DFT results

intermetallic Sr₂Pd₉Al₁₆ [Immm] by r²SCAN -> interband ε2 (3 eV) 12, interband ε2 (5 eV) 5.8
thallium mercury cadmium fluoride TlHg₂CdF₈ [Pmmm] by r²SCAN -> volume 14.2 Å³/atom
Sc3RhZn8 [R3m] by r²SCAN -> reflectance (450 nm) 48 %, reflectance (550 nm) 52 %, reflectance (633 nm) 57 %, reflectance (650 nm) 57 %
rubidium silver bismuth bromide RbAgBiBr₆ [C2] by r²SCAN+rVV10 -> formation energy -0.88 eV/atom
CrMgP₂O₇ [P1̄] by r²SCAN with spin–orbit coupling -> magnetic anisotropy constant 0.46 MJ/m³, magnetic anisotropy energy 0.37 meV per magnetic atom
Mg4Pt2Ag [R-3m] by r²SCAN -> nearest neighbours (Mg–Pt) 2.66 Å, nearest neighbours (Mg–Ag) 2.80 Å
iron indium aluminum fluoride FeInAlF₆ [C2] by r²SCAN+U -> bulk modulus 42 GPa
BaMn₃P₄O₁₄ [P2₁/c] by r²SCAN+U -> elastic constant (C46) -0.6 GPa
CeTi4S8 [R-3m] by r²SCAN -> nearest neighbours (Ti–S) 2.43 Å, nearest neighbours (Ce–S) 2.78 Å
CuSbTe₃ [P2₁/m] by r²SCAN+rVV10 -> electrons per atom (filled shells, Cu 3d) 9.7, band centre from the Fermi level (filled shells, Cu 3d) -3.16 eV, electrons per atom (filled shells, Sb 5s) 1.9, band centre from the Fermi level (filled shells, Sb 5s) -9.18 eV, electrons per atom (filled shells, Sb 5p) 2.8, electrons per atom (filled shells, Te 5s) 1.9
terbium nickel germanide TbNiGe₂ [Cmcm] by r²SCAN -> mean interband ε2 from 800 to 2500 nm 27
calcium indium oxide Ca₄InO₅ [I4/m] by r²SCAN -> quadrupole coupling size (In) 60.3 MHz, highest NQR line (In) 10.0 MHz
intermetallic CaAu₆Sn [P1̄] by r²SCAN -> interband ε2 (3 eV) 7.3, interband ε2 (5 eV) 5.4
intermetallic FePd₈Au₂ [C2/m] by r²SCAN -> elastic constant (C44) 80.1 GPa, elastic constant (C55) 38.7 GPa, elastic constant (C66) 78.6 GPa, elastic constant (C15) -19.8 GPa, elastic constant (C25) 2.2 GPa, elastic constant (C35) 18.1 GPa
intermetallic Fe₂NiRh [Cmmm] by r²SCAN -> electrons per atom (filled shells, Fe 3d) 6.5, band centre from the Fermi level (filled shells, Fe 3d) -3.53 eV, electrons per atom (filled shells, Ni 3d) 8.8, band centre from the Fermi level (filled shells, Ni 3d) -2.42 eV, electrons per atom (filled shells, Rh 4d) 8.4, band centre from the Fermi level (filled shells, Rh 4d) -3.13 eV
C₈H₁₂N₂O₂ [P2₁/c] by r²SCAN+rVV10 shifted to the HSE06 gap -> refractive index at long wavelengths 1.84, electronic permittivity 3.40, refractive index at 589 nm 1.94, birefringence at long wavelengths 0.381, birefringence at 589 nm 0.482, Abbe number 9.5
Al₂RhNiCo₂Mn₂ [P4̄m2] by r²SCAN -> shear modulus 103 GPa, Young's modulus 259 GPa, Poisson ratio 0.26, density 7.56 g/cm³, hydrostatic bulk modulus 181 GPa, universal anisotropy index 0.91
Zr3TaTe8 [R-3m] by r²SCAN+rVV10 -> electrons per atom (filled shells, Zr 4d) 2.9, electrons per atom (filled shells, Ta 5d) 3.9, band centre from the Fermi level (filled shells, Ta 5d) -2.96 eV, electrons per atom (filled shells, Te 5s) 1.8, band centre from the Fermi level (filled shells, Te 5s) -11.26 eV, electrons per atom (filled shells, Te 5p) 4.3
intermetallic Sc₂Cu₇ [R3̄m] by r²SCAN -> volume 14.0 Å³/atom
CsBiHgCl6 [P312] by r²SCAN shifted to the HSE06 gap with spin–orbit coupling -> refractive index at 589 nm (across c) 1.91, refractive index at 589 nm (along c) 1.88
calcium manganese iridium oxide Ca₂MnIrO₆ [P2₁/m] by HSE -> sizes of the largest moments within atomic spheres (Mn) 3.34 μB, sizes of the largest moments within atomic spheres (Ir) 0.82 μB, sizes of the largest moments within atomic spheres (O) 0.21 μB
yttrium rhodium antimonide Y₂Rh₅Sb₃ [Cmc2₁] by r²SCAN -> states at the Fermi level per eV per atom of its element (Y 4d) 0.61, states at the Fermi level per eV per atom of its element (Rh 4d) 0.65, states at the Fermi level per eV per atom of its element (Sb 5s) 0.031, states at the Fermi level per eV per atom of its element (Sb 5p) 0.38
BaPdZnSb2 [P4/nmm] by r²SCAN+rVV10 -> plasma frequency 2.90 eV, rms Fermi velocity 5.37 ×10⁵ m/s, resistivity times mean free path 35.3 ×10⁻¹⁶ Ω m², lowest plasma frequency 1.98 eV, highest plasma frequency 3.26 eV, resistivity times mean free path along best axis 29.8 ×10⁻¹⁶ Ω m²
sodium titanium sulfide Na₄TiS₄ [P4̄2₁c] by r²SCAN -> electrons per atom (filled shells, Ti 3d) 2.6, electrons per atom (filled shells, S 3p) 5.0, band centre from the valence band top (filled shells, S 3p) -1.40 eV